crystal	space group	system	theory	remark	result
Ni6InSb	P-6m2	neutral H interstitial, 24-atom cell	r²SCAN	-	maximum host-atom displacement 0.038 angstrom
WMo2Ru5	Fmm2	neutral point defect Ru_W, 32 atoms per supercell, pure elements as reference	HSE06	doubtful: it includes the strain energy of another functional's geometry	E_f 0.58 eV
TlFeSe2	C2/m	(100) surface, 10.3 Å film	r²SCAN	not the ground state; doubtful	average nearest-neighbor distance ⟨d_NN⟩ 2.440 angstrom; extent of the slab's atomic coordinates along the surface normal 9.215 angstrom; shortest interatomic contact 2.230 angstrom
Ag3Sn	Imm2	(100) surface, 6.3 Å film	HSE06	-	work function Φ 3.87 eV
Ti5In	P-62m	(10-10) face, film thickness 4.4 Å	r²SCAN	-	average nearest-neighbor distance ⟨d_NN⟩ 2.680 angstrom; extent of the slab's atomic coordinates along the surface normal 2.642 angstrom; shortest interatomic contact 2.608 angstrom
Sr4ZnIn	-	(110)-oriented slab, ~8 Å thick	rMS-RPBEl	-	work function Φ 2.67 eV
CaMgLa2	P4/mmm	(110) face, film thickness 5.7 Å	PBEsol	-	specific surface energy 0.68 J/m²
TaTi5O12	C2/m	neutral point defect V_Ti (site 1 of 3), supercell of 36 atoms	HSE06	doubtful: the run may have ended in a false, metastable or unconverged electronic or spin state	mean density of states in a window of roughly ±0.4 eV centred on E_F 0.266 states/eV per atom